With DFT-PBEsol, we obtain for intermetallic Mg3HgAg2 (space group P4/mmm) a frequency of the lowest Γ-point optical mode (negative values denote imaginary frequencies) of 57.67 cm-1, a 589 nm reflectivity of 86.95 %, a n(589 nm) of 0.956, a n(193 nm) of 0.530 and an extinction coefficient at 193 nm of 1.333. With PET-OMat-S (machine-learned potential), we obtain for Zr3B4 (space group Immm) a frequency of the lowest Γ-point optical mode (negative values denote imaginary frequencies) of 182.4 cm-1. Calculations on intermetallic HfTiNbPb (space group P4mm) with N12 yield a frequency of the lowest Γ-point optical mode (negative values denote imaginary frequencies) of 98.74 cm-1. With MACE-MPA-0 (machine-learned potential), we obtain for scandium indium gallium nitride (Sc2InGa2N5) (space group R3m) a frequency of the lowest Γ-point optical mode (negative values denote imaginary frequencies) of -97.36 cm-1. With DFT-HSE06, we obtain for Sr2AuIn (space group Amm2) a frequency of the lowest Γ-point optical mode (negative values denote imaginary frequencies) of 62.07 cm-1. Calculations on intermetallic La3Al2In4 (space group C2/m) with PET-OMAD-S (machine-learned potential) yield a frequency of the lowest Γ-point optical mode (negative values denote imaginary frequencies) of 21.37 cm-1. With MACE-MPA-0 (machine-learned potential), we obtain for lead zirconium tin oxide (Pb2ZrSnO6) (space group P4mm) a frequency of the lowest Γ-point optical mode (negative values denote imaginary frequencies) of -54.22 cm-1. Calculations on BiAsS3 (space group R3m) with rVV10 yield a frequency of the lowest Γ-point optical mode (negative values denote imaginary frequencies) of -41.50 cm-1. Calculations on CS2 (space group P42/mnm) with HSE06+D3 yield a frequency of the lowest Γ-point optical mode (negative values denote imaginary frequencies) of 37.10 cm-1. With PET-OMat-S (machine-learned potential), we obtain for intermetallic MgZrPdCd (space group F-43m) a frequency of the lowest Γ-point optical mode (negative values denote imaginary frequencies) of 81.54 cm-1. With DFT-r2SCAN, we obtain for lithium uranium oxide (Li2UO4) (space group I4/mmm) a frequency of the lowest Γ-point optical mode (negative values denote imaginary frequencies) of -230.5 cm-1, an average ε∞ of 3.829, a directionally averaged long-wavelength refractive index of 1.957 and a ne − no of -0.256. Calculations on Pb3SnSe2Te2 (space group Cmmm) with GFN1-xTB (tight binding) yield a frequency of the lowest Γ-point optical mode (negative values denote imaginary frequencies) of -40.54 cm-1. Calculations on barium copper cadmium sulfide (Ba2Cu2Cd2S5) (space group C2/m) with DFT-PBEsol yield a frequency of the lowest Γ-point optical mode (negative values denote imaginary frequencies) of 35.50 cm-1. Calculations on intermetallic Mo2W7 (space group P-3m1) with PET-OMat-S (machine-learned potential) yield a frequency of the lowest Γ-point optical mode (negative values denote imaginary frequencies) of 108.2 cm-1. Calculations on gallium aluminum phosphide (GaAl2P3) (space group P3m1) with MACE-MPA-0 (machine-learned potential) yield a frequency of the lowest Γ-point optical mode (negative values denote imaginary frequencies) of 82.68 cm-1. With PET-OMat-S+D3(BJ) (machine-learned potential), we obtain for sodium lithium copper carbide (Na2LiCu3C6) (space group R32) a frequency of the lowest Γ-point optical mode (negative values denote imaginary frequencies) of 54.43 cm-1. With PET-MAD-S 1.6+D3(BJ) (machine-learned potential), we obtain for cesium silver copper bromide (Cs2AgCuBr6) (space group I4/mmm) a frequency of the lowest Γ-point optical mode (negative values denote imaginary frequencies) of 38.86 cm-1. Calculations on Sn5Ge2Pb3 (space group R3m) with MACE-MPA-0 (machine-learned potential) yield a frequency of the lowest Γ-point optical mode (negative values denote imaginary frequencies) of 16.06 cm-1. With CHGNet 0.3.0 (machine-learned potential), we obtain for HfBaSb2O8 (space group P-3m1) a frequency of the lowest Γ-point optical mode (negative values denote imaginary frequencies) of -114.0 cm-1. Calculations on intermetallic Cu3In4 (space group C2/m) with SevenNet-0 (machine-learned potential) yield a frequency of the lowest Γ-point optical mode (negative values denote imaginary frequencies) of 59.73 cm-1. With DFT-PBEsol, we obtain for intermetallic Sc3Ag2In (space group P4/mmm) a frequency of the lowest Γ-point optical mode (negative values denote imaginary frequencies) of 76.88 cm-1. Calculations on Sn3STe2 (space group Cm) with DFT-PBEsol yield a frequency of the lowest Γ-point optical mode (negative values denote imaginary frequencies) of 24.65 cm-1. With rVV10, we obtain for C18H12N6NiS4 (space group P-1) (under 2 GPa) a frequency of the lowest Γ-point optical mode (negative values denote imaginary frequencies) of 50.49 cm-1. Calculations on ZnCaSeTe (space group R3m) with DFT-r2SCAN yield a frequency of the lowest Γ-point optical mode (negative values denote imaginary frequencies) of 26.06 cm-1.